DFT results

When the O interstitial near the amorphous Al₂O₃/bixbyite In₂O₃(001) interface (2.7 Å into the amorphous Al2O3 from interface 2, bonded to 1 Al + 1 In + 1 O at charge +2, bonded to 3 Al at charge -2) is calculated with TASK (remark: one site in one model; a metastable level in HSE06; the defect moves or rebonds away from this site; its depth differs with its charge; the same calculation in HSE06 missed its lab check), the transition level above valence band of bixbyite In2O3 (0/-1) is 1.81 eV.